First-principles data

[DFT-HSE06] Al2MgO4 (R3m), -3.6% [11-20] uniaxial strain (remark: doubtful): hole effective mass mh* harmonically averaged over directions = 1.696 mₑ
[SG4] NbTaI6Br2 (C2) (remark: doubtful: the gap is so narrow that the bands may be inverted): hole effective mass mh* harmonically averaged over directions = 0.758 mₑ
[DFT-PBEsol] Zr2TiCr2N5 (R3m): DOS near EF (about ±0.2 eV) = 0.325 states/eV per atom, spin polarisation near the Fermi level = -16.46 %, highest spin magnetic moment among all atomic sites = 1.822 Bohr magnetons
[SCAN+rVV10] Ga3AgIr4 (P4/mmm) (remark: doubtful): DOS near EF (about ±0.2 eV) = 0.329 states/eV per atom
[DFT-r2SCAN] Nb5Co (Cmmm): average volume per atom = 16.7 Å³ per atom
[r²SCAN+D3(BJ)] ZrSn2Te6 (P-31c): DOS near EF (about ±0.4 eV) = 0.599 states/eV per atom
[rev-vdW-DF2] MnCr3Se8 (R-3m), (0001) in-plane biaxial strain of -4.5%: average volume per atom = 19.6 Å³ per atom
[DFT-PBEsol] HgCdSi2P4 (I-4): ρ = 4.903 g/cm³, average nearest-neighbor distance = 2.325 Å, a = 5.626 Å, c = 10.55 Å, mean Cd-site bond distance (CN = 4) = 2.531 Å
[DFT-PBEsol] Co5Mn4 (I4/mmm): average volume per atom = 10.9 Å³ per atom
[PBEsol+SOC] L12 Pd3Fe (Pm-3m), -1.6% [110] uniaxial strain: DOS near EF (about ±0.2 eV) = 0.904 states/eV per atom, highest spin magnetic moment among all atomic sites = 3.239 Bohr magnetons, maximum on-site orbital magnetic moment (absolute value) = 0.075 Bohr magnetons [experiment: unstrained Pd3Fe (Cu3Au type, Pm-3m): ordered moment = 3.1 μB (for Fe, atomically ordered, neutron diffraction)]
[DFT-r2SCAN] half-Heusler PbPtZr: ΔHf = -0.90 eV per atom
[r²SCAN+D3(BJ)] Cu2Te (Cmcm), (010) in-plane biaxial strain of +1%: average volume per atom = 19.2 Å³ per atom
[DFT-PBEsol] Au2TaNb2 (I4/mmm): C33 = 303.7 GPa, C44 = 80.23 GPa, νH = 0.341, polycrystalline P-wave velocity = 4.514 km s⁻¹, aggregate shear-wave velocity VS = 2.219 km s⁻¹, Debye temperature from elastic constants = 287.1 K
[DFT-r2SCAN] Co5Zr4Mg (P4/mmm): spin polarisation near the Fermi level = 29.92 %
[DFT-r2SCAN] HfTi5 (Amm2), in the unit cell of Ti5Ta: DOS near EF (about ±0.2 eV) = 0.974 states/eV per atom
[PET-OMAD-S (machine-learned potential)] WNbAgO6 (P-421m) (remark: without LO-TO splitting): highest phonon wavenumber at q = 0 (without LO–TO splitting) = 930 1/cm
[DFT-HSE06] NbSiC2 (R3m) (remark: doubtful: it includes the strain energy of another functional's geometry): ΔHf = 0.10 eV per atom
[DFT (LDA)] FeYI (P-3m1), in the unit cell of YGaI: DOS near EF (about ±0.2 eV) = 0.424 states/eV per atom, spin polarisation near the Fermi level = -53.28 %, highest spin magnetic moment among all atomic sites = 1.374 Bohr magnetons
[HSE06+D3] C9H7P3 (P-1): average volume per atom = 14.0 Å³ per atom
[AM05] AlCo4Ti5 (P4/mmm): highest spin magnetic moment among all atomic sites = 0.488 Bohr magnetons
[PET-OMAD-S (machine-learned potential)] D019 SnTi3 (P63/mmc), (0001) in-plane biaxial strain of -2%: average volume per atom = 16.8 Å³ per atom
[MS-B86bl] Sc6Mg2O (Fm-3m), at 3 GPa: DOS near EF (about ±0.2 eV) = 0.964 states/eV per atom
[HLE17] Mn2PbSeTe2 (P3m1) (remark: not the ground state): net spin moment = 1.67 μB/atom
[DFT (LDA)] C8H5BrN2O6 (P-1) (remark: doubtful): average electron effective mass = 8.66 mₑ